First-principles data

| formula | space group | system | method | result |
|---|---|---|---|---|
| MgZrPdIn | F-43m | - | DFT-r2SCAN | reflectance (589 nm) 43.17 %; index of refraction n for 589 nm light 2.519; extinction coefficient at 589 nm 2.312; index of refraction n for 193 nm light 1.403; extinction coefficient at 193 nm 2.295 |
| Sc₂PdPt₃Zn₃ | Cm | - | DFT-PBEsol | reflectance (589 nm) 56.02 %; index of refraction n for 589 nm light 2.911; extinction coefficient at 589 nm 3.344; index of refraction n for 193 nm light 1.489; extinction coefficient at 193 nm 2.189 |
| BaPtAuBiSb | P2₁/m | - | DFT-PBEsol | reflectance (589 nm) 48.86 %; index of refraction n for 589 nm light 2.945; extinction coefficient at 589 nm 2.733; index of refraction n for 193 nm light 1.393; extinction coefficient at 193 nm 1.984 |
| W₂Si | P3̄1m | - | DFT-PBEsol | reflectance (589 nm) 51.43 %; index of refraction n for 589 nm light 4.625; index of refraction n for 193 nm light 1.458; extinction coefficient at 193 nm 2.461 |
| ZrW2MoSe5S3 | Pm | - | rev-vdW-DF2 | reflectance (589 nm) 38.87 %; index of refraction n for 589 nm light 4.165; index of refraction n for 193 nm light 1.770; extinction coefficient at 193 nm 2.192 |
| Pd₃Si₄ | C2/m | - | r2SCAN-L | reflectance (589 nm) 53.52 %; index of refraction n for 589 nm light 3.176; extinction coefficient at 589 nm 3.145; index of refraction n for 193 nm light 1.609; extinction coefficient at 193 nm 2.216 |
| Hf₃Zr₃CoIn₂ | P6̄2m | - | DFT-PBEsol | reflectance (589 nm) 50.88 %; index of refraction n for 589 nm light 3.021; extinction coefficient at 589 nm 2.904; index of refraction n for 193 nm light 1.497; extinction coefficient at 193 nm 2.063 |
| graphite (C) | P63/mmc | Co substituting for C (site 1 of 2), 6.25% Co | rev-vdW-DF2 | reflectance (589 nm) 22.62 %; index of refraction n for 589 nm light 1.979 |
| Au₃Ag | Pmm2 | neutral gold antisite on the silver site, 32 atoms per supercell | SCAN+rVV10 | reflectance (589 nm) 69.82 %; index of refraction n for 589 nm light 1.033; extinction coefficient at 589 nm 3.091; index of refraction n for 193 nm light 1.440; extinction coefficient at 193 nm 1.336 |
| Hf₂Te₃SCl₄ | Cm | - | r2SCAN+D3(BJ) | reflectance (589 nm) 26.62 %; index of refraction n for 589 nm light 3.031; extinction coefficient at 589 nm 0.522; index of refraction n for 193 nm light 1.893; extinction coefficient at 193 nm 1.112 |
| PtCoCu₂Al₄ | I4/mmm | - | DFT-PBEsol | reflectance (589 nm) 50.82 %; index of refraction n for 589 nm light 3.324; extinction coefficient at 589 nm 2.888; extinction coefficient at 193 nm 2.134 |
| ordered Ag₂Te₀.₅S₂.₅ | I4/m | - | LAK | reflectance (589 nm) 20.29 %; index of refraction n for 589 nm light 1.959; extinction coefficient at 589 nm 1.036; index of refraction n for 193 nm light 1.385; extinction coefficient at 193 nm 1.618 |